DFT results

Y2ZnSnGe (Pmmn, no. 59)
functional: r2SCAN
elastic tensor component C11: 142 GPa
elastic tensor component C12: 44.7 GPa
elastic tensor component C13: 47.0 GPa
elastic tensor component C22: 109 GPa
elastic tensor component C23: 45.4 GPa
elastic tensor component C33: 116 GPa

B2 USb
functional: r2SCAN+rVV10
elastic tensor component C11: 134 GPa
elastic tensor component C12: 63.2 GPa
elastic tensor component C44: 34.1 GPa

Ba2PtAuIn4 (Amm2, no. 38)
functional: r2SCAN
elastic tensor component C11: 78.7 GPa
elastic tensor component C12: 46.2 GPa
elastic tensor component C13: 26.8 GPa
elastic tensor component C22: 88.6 GPa
elastic tensor component C23: 37.2 GPa
elastic tensor component C33: 56.4 GPa

Ba2InGe (P2_1/m, no. 11)
functional: r2SCAN
elastic tensor component C46: 5.0 GPa

Sr3MoN4 (Pbca, no. 61)
functional: r2SCAN
elastic tensor component C44: 21.3 GPa
elastic tensor component C55: 38.6 GPa
elastic tensor component C66: 27.3 GPa

Sr2Sn(Se4)(OH)6·6H2O (P-1)
functional: r2SCAN+rVV10
elastic tensor component C45: 1.0 GPa
elastic tensor component C46: -1.7 GPa
elastic tensor component C56: -1.1 GPa

C18H28N4O8 (P-1, no. 2)
functional: r2SCAN+rVV10
elastic tensor component C44: 14.3 GPa
elastic tensor component C55: 17.9 GPa
elastic tensor component C66: 10.2 GPa
elastic tensor component C14: -0.5 GPa
elastic tensor component C15: 2.6 GPa
elastic tensor component C16: -7.1 GPa

Sc4ZrP5 (Immm, no. 71)
functional: r2SCAN
elastic tensor component C44: 62.0 GPa
elastic tensor component C55: 105 GPa
elastic tensor component C66: 61.9 GPa

MgGa8Al2 (P-1, no. 2)
functional: r2SCAN
elastic tensor component C24: 0.4 GPa
elastic tensor component C25: 1.4 GPa
elastic tensor component C26: -0.2 GPa
elastic tensor component C34: 3.2 GPa
elastic tensor component C35: -1.2 GPa
elastic tensor component C36: -1.0 GPa

BaTiS3 (P2_1/m, no. 11)
functional: r2SCAN+rVV10
elastic tensor component C11: 62.6 GPa
elastic tensor component C12: 29.1 GPa
elastic tensor component C13: 28.2 GPa
elastic tensor component C22: 126 GPa
elastic tensor component C23: 25.6 GPa
elastic tensor component C33: 71.8 GPa

Sc2HfB6 (P6/mmm, no. 191)
functional: r2SCAN
elastic tensor component C11: 551 GPa
elastic tensor component C12: 50.0 GPa
elastic tensor component C13: 82.0 GPa
elastic tensor component C33: 421 GPa
elastic tensor component C44: 219 GPa

LaRu3Ga2 (P6/mmm, no. 191)
functional: r2SCAN
elastic tensor component C11: 230 GPa
elastic tensor component C12: 115 GPa
elastic tensor component C13: 108 GPa
elastic tensor component C33: 253 GPa
elastic tensor component C44: 66.8 GPa